First-principles data

KBeAs (P4/nmm) was studied in r²SCAN, where its volume per atom equals 21.3 Å³/atom.
Within r²SCAN, TiReB (Cmcm) is found to have a ρ_calc of 11.58 g/cm3, a formation energy ΔE_cp relative to the most competing phases of 5 meV atom⁻¹, a cohesion energy of 6.90 eV atom⁻¹ and a DOS(E_F) of 0.28 per eV per atom.